monoclinic Al3In3P4As2 (space group Cm, No. 8); PBE+D3(BJ)+SOC (remark: doubtful: it includes the strain energy of another functional's geometry); mixing enthalpy with respect to Cm In3P2As and Cm Al3P2As: 16.45 meV/atom
Al5InP4As2 (space group Cm); HSE (remark: doubtful: it includes the strain energy of another functional's geometry); mixing enthalpy with respect to Cm In3P2As and Cm Al3P2As: 13.84 meV/atom